DFT results

r2SCAN+rVV10 gives a Cl atom (in ClHO2V; bonded to V) of the adsorbed product of the step O-VOCl2* + H2O → O-VOCl(OH)* + HCl (earlier: VOCl3 binds at O-H and loses Cl as HCl) on OH-terminated α-cristobalite SiO2(101) bearing 4.9 single Si–OH groups per square nanometer (surface coverage 0.61 nm⁻²) (remark: the product may have lower forms) a r(Cl-V) of 2.16 Å and a perpendicular height above the outermost heavy atom of the adsorbate-free substrate of 3.2 Å.